Simulation summary

1. La2YSbP (space group Pmc21): PBEsol density of states within about 0.4 eV of the Fermi level 0.817 states/eV per atom, energy of mixing from La2YSb2 and La2YP2 in the P4/mbm structure 26.56 meV/atom
2. Zr4GaAl (space group P4/mcc): r2SCAN+SOC density of states within about 0.4 eV of the Fermi level 1.051 states/eV per atom
3. χ-WCo₃, Ga at the Co position (GaCo), 8.33% Ga substitution: r²SCAN (remark: doubtful: the cell isn't fully relaxed) density of states within about 0.4 eV of the Fermi level 0.676 states/eV per atom, spin polarisation near the Fermi level 9.25 %, net spin moment of the cell 4.765 μB, largest spin moment on one atom 1.078 μB
4. orthorhombic Zr₄Sn (space group No. 74), Y at the Zr position (YZr) (11-fold site), 6.25% Y substitution: LDA density of states within about 0.4 eV of the Fermi level 1.168 states/eV per atom
5. cubic ZrNbAl₄ (space group No. 216), Hf at the Zr position (HfZr), substitution level 1/4: r²SCAN density of states within about 0.4 eV of the Fermi level 0.401 states/eV per atom
6. Ba2Bi (space group I4/mmm), neutral Bi vacancy, 30-atom cell: rev-vdW-DF2 density of states within about 0.4 eV of the Fermi level 0.876 states/eV per atom
7. monoclinic Y₄Ir₂Pd (space group No. 12): PBEsol density of states within about 0.4 eV of the Fermi level 0.528 states/eV per atom
8. CaFe2BiO6 (space group R3), Mn substituting for Fe (site 2 of 2), 25% Mn: N12 density of states within about 0.4 eV of the Fermi level 0.447 states/eV per atom, spin polarisation near the Fermi level -36.95 %, net spin moment of the cell 13.82 μB, largest spin moment on one atom 3.268 μB
9. orthorhombic Pt₄NiCu₁₁ (space group No. 69), Au at the Cu position (AuCu) (site 5 of 5), substitution level 1/22: SCAN+rVV10 density of states within about 0.4 eV of the Fermi level 0.636 states/eV per atom
10. C54 titanium disilicide (space group No. 70), Ru at the Si position (RuSi), substitution level 1/24: PBEsol density of states within about 0.4 eV of the Fermi level 0.424 states/eV per atom
11. tetragonal GdCo₂Ge₂ (space group No. 139), neutral Co vacancy defect (VCo), 30-atom supercell: PBEsol density of states within about 0.4 eV of the Fermi level 0.718 states/eV per atom, net spin moment of the cell 0.000 μB, largest spin moment on one atom 7.021 μB
12. Ti8C3P2N3 (space group P-3m1): PBEsol density of states within about 0.4 eV of the Fermi level 0.340 states/eV per atom, shear modulus (Hill average) 161.0 GPa, Young's modulus (Hill average) 394.6 GPa, elastic constant C11 414.4 GPa, elastic constant C12 132.6 GPa, elastic constant C13 156.3 GPa
13. tetragonal Ca₂Ir₃AuGe₄ (space group No. 115): HSE12 density of states within about 0.4 eV of the Fermi level 0.424 states/eV per atom
14. tetragonal YRhPtSi₂ (space group No. 119), neutral Rh on the Pt site (RhPt), 25-atom supercell: r²SCAN density of states within about 0.4 eV of the Fermi level 0.475 states/eV per atom
15. hexagonal Mg₂La (space group No. 194), neutral La on the Mg site (LaMg) (site 2 of 2), 36-atom supercell: PBEsol density of states within about 0.4 eV of the Fermi level 1.088 states/eV per atom
16. L12 FePd₃, Au at the Pd position (AuPd), substitution level 1/24: WC density of states within about 0.4 eV of the Fermi level 1.027 states/eV per atom, spin polarisation near the Fermi level -53.21 %, largest spin moment on one atom 3.261 μB
17. triclinic Ta₅Cu₄Ge₄ (space group No. 2), neutral Ta on the Cu site (TaCu), 26-atom supercell: PBEsol (remark: doubtful: it relaxed to a cell whose proportions differ from the given one's by over 8%) density of states within about 0.4 eV of the Fermi level 0.373 states/eV per atom
18. cubic Nb₆MnAl (space group No. 200), Co at the Mn position (CoMn), substitution level 1/4: HSE06 density of states within about 0.4 eV of the Fermi level 0.513 states/eV per atom
19. tetragonal IrPtSn₄ (space group No. 123), Ni at the Ir position (NiIr), substitution level 1/4: HSE06 density of states within about 0.4 eV of the Fermi level 0.253 states/eV per atom
20. hexagonal Ni₃In (space group No. 194): AM05 density of states within about 0.4 eV of the Fermi level 1.193 states/eV per atom, spin polarisation near the Fermi level -20.71 %, largest spin moment on one atom 0.185 μB
21. tetragonal LaNiN (space group No. 131): r2SCAN+rVV10 density of states within about 0.4 eV of the Fermi level 0.472 states/eV per atom
22. CaIrPtSi2 (space group Cmme), Ru substituting for Ir, 1 in 6: MS1 density of states within about 0.4 eV of the Fermi level 0.369 states/eV per atom
23. hexagonal Ta₇Ru₆B₈ (space group No. 175), C at the B position (CB) (6-fold site), substitution level 1/16: MS-B86bl density of states within about 0.4 eV of the Fermi level 0.394 states/eV per atom
24. tetragonal Pt₅ZnAs (space group No. 123), neutral Zn on the As site (ZnAs), 28-atom supercell: r²SCAN density of states within about 0.4 eV of the Fermi level 0.597 states/eV per atom
25. PdAgF6 (space group P-1), Cl substituting for F (site 1 of 6), 1 in 36: r²SCAN (remark: doubtful: the average over energy may be far from the value at the Fermi level itself, and can even change the other way) density of states within about 0.4 eV of the Fermi level 0.478 states/eV per atom
26. monoclinic Pd₅Al₆ (space group No. 12), neutral Pd on the Al site (PdAl) (13-fold site), 33-atom supercell: PBEsol density of states within about 0.4 eV of the Fermi level 0.349 states/eV per atom
27. tetragonal Sr₂MgAu₄Ge₃ (space group No. 115): HSE06 density of states within about 0.4 eV of the Fermi level 0.342 states/eV per atom
28. hexagonal Zr₅In₃ (space group No. 193): TPSS density of states within about 0.4 eV of the Fermi level 1.064 states/eV per atom
29. Ag2IrBr6 (space group R-3): r2SCAN+D3(BJ) density of states within about 0.4 eV of the Fermi level 0.804 states/eV per atom
30. tetragonal ScPd₂Ag (space group No. 123), Cd at the Ag position (CdAg), substitution level 1/8: vdW-DF3-opt1 density of states within about 0.4 eV of the Fermi level 0.667 states/eV per atom
31. hexagonal Pt₂Sn₃ (space group No. 194), Al at the Sn position (AlSn) (10-fold site), 4.17% Al substitution: HSE06 density of states within about 0.4 eV of the Fermi level 0.258 states/eV per atom
32. Ti₂GaC MAX phase, vanadium at the Ti position, substitution level 1/16: MS-PBEl density of states within about 0.4 eV of the Fermi level 0.358 states/eV per atom